* Ba₂NiPt₂ (P3̄m1): LAK (remark: doubtful: it includes the strain energy of another functional's geometry) ΔE_mix vs. P3̄m1 Ba₂Ni₃ and P3̄m1 Ba₂Pt₃ -75.02 meV atom⁻¹